DFT results

When amorphous Ga32Sn30Zn21Zr17 oxide is calculated with r²SCAN+rVV10 (remark: a learned potential made the glass), the harmonic specific heat at 100 K is 0.185 kJ/(kg K), the harmonic specific heat at 150 K is 0.277 kJ/(kg K), the harmonic specific heat at 200 K is 0.348 kJ/(kg K), the harmonic specific heat at 250 K is 0.401 kJ/(kg K), the harmonic specific heat at 300 K is 0.440 kJ/(kg K) and the harmonic specific heat at 400 K is 0.489 kJ/(kg K).
We ran r²SCAN+rVV10 on glassy hafnium zirconium lanthanum aluminum oxide (Zr/(Hf+Zr+La+Al) = 0.29, La/(Hf+Zr+La+Al) = 0.21, Al/(Hf+Zr+La+Al) = 0.12) (remark: a learned potential made the glass) and found that its harmonic specific heat at 500 K is 0.406 kJ/(kg K) and its harmonic specific heat at 600 K is 0.419 kJ/(kg K).